Computed values

Crystal & System & Method & Remark & Result \\
\hline
Hf(NH3)Br adsorbed on Hf/N-terminated HfN(100) & - & r2SCAN+rVV10//rev-vdW-DF2 & the same calculation in rev-vdW-DF2 missed its lab check & formation energy referenced to solid Hf and gas-phase HBr, NH3 and H2 -2.43 eV \\
O_i near the o-Hf0.5Zr0.5O2(100)/a-SiO2 interface & 4.8 Å into the amorphous SiO2 from interface 1, bonded to 2 Si at charge 0, bonded to 2 Si at charge -2, Fermi level at the VBM of orthorhombic Hf0.5Zr0.5O2, against O2 molecules & DFT (r2SCAN) & one site in one model; the defect moves or rebonds away from this site; not checked against measurements & E_f (q = 0) 1.78 eV \\
O vacancy near the interface of Hf0.5Zr0.5O2 on SiO2 on Si(001) & 0.2 Å into the Si from interface 4, the lower (001) face of Si against SiO2, at a site bonded to 2 Si, Fermi level at the VBM of Si, against O2 molecules & hybrid DFT (HSE06) & one site in one model; not checked against measurements & E_f (q = 0) 4.51 eV; E_f (q = -1) 7.14 eV; E_f (q = -2) 8.44 eV \\
interstitial chlorine in amorphous indium gallium oxide (In:Ga = 1:2) & where at charge -1 it settles as chloride, Cl forming 2.50 Å and 2.77 Å bonds to In, Fermi level at the bottom of the conduction band, ½Cl2 as the reference state & hybrid DFT (HSE06) & a learned potential made the glass; not checked against measurements; one site in one model; includes a lasting rearrangement of the glass & E_f (q = -1) -0.44 eV \\
CH2CCH(CH2)O/Ir(100) adsorption system & - & r2SCAN+rVV10//rev-vdW-DF2 & the same calculation in rev-vdW-DF2 missed its lab check & formation energy relative to CH4(g), H2O(g) and H2(g) 3.41 eV \\
CH3C(CH)NCCHN adsorbed on Co/Si-terminated CoSi2(110) & - & optB88-vdW//rev-vdW-DF2 & the same calculation in rev-vdW-DF2 missed its lab check & formation energy relative to CH4(g), NH3(g) and H2(g) 5.57 eV \\
an O vacancy near the interface of amorphous La2O3 on amorphous SiO2 & 3.3 Å into the amorphous SiO2 from interface 2, at a site bonded to 2 Si, Fermi level at the VBM of amorphous La2O3, against O2 molecules & DFT (r2SCAN) & one site in one model; a nearby site is lower; a lower state of another sort isn't counted; not checked against measurements & E_f (q = +2) 4.36 eV \\
CH2CHCH2 adsorbed on Pt(111) & - & optB88-vdW//rev-vdW-DF2 & the same calculation in rev-vdW-DF2 missed its lab check & formation energy (reference species: CH4(g), H2(g)) 1.66 eV \\
adsorbed SiHCl2 on the silicon-terminated (111) surface of C54-phase TiSi2 already bearing 5.9 iodine adatoms per square nanometer & simulation cell of 1.36 nm² in the surface plane & optB88-vdW//rev-vdW-DF2 & the same calculation in rev-vdW-DF2 missed its lab check on clean surfaces; the surface itself rearranges; an adsorbed state may be short-lived; the layer has a lower arrangement that the search missed & formation energy relative to HCl(g), SiH4(g) and H2(g) -1.67 eV; change in adsorption energy relative to the clean surface (positive = weaker binding) 0.68 eV \\
V_In near the interface of coherently strained In0.5Ga0.5As on InP(001) & 5.1 Å into the In0.5Ga0.5As from interface 1, at a site bonded to 4 As, Fermi level at the VBM of In0.5Ga0.5As, against tetragonal In & HISS & one site in one model; a hybrid's energy for a metal is a doubtful reference; not checked against measurements & E_f (q = -1) 4.63 eV; E_f (q = -2) 5.16 eV; E_f (q = -3) 5.96 eV \\
atomic H adsorbed on Si-terminated TaSi2(10-12) precovered with 7.9 CH3O per nm² & 1.53 nm² cell & optB88-vdW//rev-vdW-DF2 & the same calculation in rev-vdW-DF2 missed its lab check on clean surfaces; the surface itself rearranges; the layer rearranges into a lower form than its reference; the layer has a lower arrangement that the search missed; the search may have missed a lower arrangement of the layer; may include a further rebuilding of the surface & ΔEf (vs. H2(g)) -0.32 eV; change in adsorption energy relative to the clean surface (positive = weaker binding) 0.01 eV \\
CCO on CHC/Rh(211) at a precoverage of 3.7 CHC/nm² & simulation cell of 1.07 nm² in the surface plane & optB88-vdW//rev-vdW-DF2 & the same calculation in rev-vdW-DF2 missed its lab check on clean surfaces & formation energy relative to CH4(g), H2O(g) and H2(g) 2.85 eV; change in adsorption energy relative to the clean surface (positive = weaker binding) 0.33 eV \\
SiH2I(ads) on Si-terminated t-WSi2(112) (F precoverage = 14.5 nm⁻²) & simulation cell of 1.24 nm² in the surface plane & RPBE//rev-vdW-DF2 & the same calculation in rev-vdW-DF2 missed its lab check on clean surfaces; the surface itself rearranges; the layer rearranges into a lower form than its reference; the layer has a lower arrangement that the search missed; may include a further rebuilding of the surface & formation energy relative to SiH4(g), HI(g) and H2(g) 0.52 eV \\
NH2 on Ru(0001) + 3.1 Me-amd/nm² precoverage & 1.59 nm² cell, Me-amd: N,N'-dimethylacetamidinate & r2SCAN+rVV10//rev-vdW-DF2 & the same calculation in rev-vdW-DF2 missed its lab check on clean surfaces & formation energy (reference species: NH3(g), H2(g)) -0.50 eV \\
Al(N(CH3)2)2 adsorbed on Al-terminated θ-CuAl2(001) precovered with 13.7 O per nm² & simulation cell of 1.46 nm² in the surface plane & r2SCAN+rVV10//rev-vdW-DF2 & the same calculation in rev-vdW-DF2 missed its lab check on clean surfaces; the surface itself rearranges; the layer rearranges into a lower form than its reference; may include a further rebuilding of the surface & formation energy referenced to solid Al and gas-phase CH4, NH3 and H2 0.66 eV; change in adsorption energy relative to the clean surface (positive = weaker binding) -1.31 eV \\
interstitial O near the SiO2/4H-SiC interfaces on both polar faces & 4.6 Å into the 4H-SiC from interface 1, the Si face, (0001), of 4H-SiC against SiO2, bonded to 1 C + 1 Si at charge 0, bonded to 3 Si at charge -2, Fermi level at the VBM of 4H-SiC, against O2 molecules & hybrid DFT (HSE06) & one site in one model; not checked against measurements & E_f (q = 0) 0.44 eV; E_f (q = -2) 6.27 eV \\
BH2 on (CH3)3CN/Mo(321) at a precoverage of 3.0 (CH3)3CN/nm² & simulation cell of 1.67 nm² in the surface plane & optB88-vdW//rev-vdW-DF2 & the same calculation in rev-vdW-DF2 missed its lab check on clean surfaces; the layer rearranges into a lower form than its reference; the search may have missed a lower arrangement of the layer & formation energy (reference species: BH3(g), H2(g)) -2.76 eV \\
F_O in amorphous In-Ga-Zn-O (In:Ga:Zn = 10:1:1) & ½F2 and ½O2 reservoirs, electron chemical potential at the CBM, O site with Ga/Zn/In bonds of 1.83/1.94/2.13 Å in the defect-free cell & HISS & a learned potential made the glass; not checked against measurements; one site in one model; may include the glass's own relaxation; includes a lasting rearrangement of the glass & E_f (q = +1) -1.85 eV \\
V_O defect in the interface region of Si2N2O on Si(001) & 4.5 Å into a-Si2N2O from interface 1, 2 Si neighbors, EF = E_VBM(Si), O2 molecule reference & DFT (r2SCAN) & one site in one model; not checked against measurements & E_f (q = 0) 4.64 eV \\
adsorbed CH3N(CH3)CH2CHNCH2 on Al-terminated NiAl(100) & - & optB88-vdW//rev-vdW-DF2 & the same calculation in rev-vdW-DF2 missed its lab check & formation energy relative to CH4(g), NH3(g) and H2(g) 2.88 eV \\
COH adsorbed on Si-terminated ZrSi2(021) (axes c < a < b) & - & rev-vdW-DF2 & this method missed its lab check & formation energy relative to CH4(g), H2O(g) and H2(g) 1.92 eV \\
Al replacing Zn near the interface of an amorphous Al2O3 layer on amorphous InGaZn4O7 & 2.4 Å into the amorphous InGaZn4O7 from interface 2, at a site bonded to 4 O, Fermi level at the VBM of amorphous InGaZn4O7, against fcc Al and hcp Zn & HISS & one site in one model; a hybrid's energy for a metal is a doubtful reference; not checked against measurements & E_f (q = +1) -6.77 eV \\
Zn on Hf's site near the interface of amorphous HfO2 on amorphous In3GaZn2O8 & 0.1 Å into the amorphous In3GaZn2O8 from interface 1, at a site bonded to 6 O, Fermi level at the VBM of amorphous In3GaZn2O8, against hcp Zn and hcp Hf & hybrid DFT (HSE06) & one site in one model; a hybrid's energy for a metal is a doubtful reference; not checked against measurements & E_f (q = 0) 8.32 eV; E_f (q = -1) 10.15 eV; E_f (q = -2) 11.20 eV \\
SiH3SiH2(ads) on Si-terminated t-MoSi2(112) (Br precoverage = 6.5 nm⁻²) & simulation cell of 1.24 nm² in the surface plane & optB88-vdW//rev-vdW-DF2 & the same calculation in rev-vdW-DF2 missed its lab check on clean surfaces; the surface itself rearranges; the layer rearranges into a higher form than its reference, and a lower one may exist; the layer has a lower arrangement that the search missed & formation energy (reference species: SiH4(g), H2(g)) -0.17 eV; change in adsorption energy relative to the clean surface (positive = weaker binding) 0.76 eV \\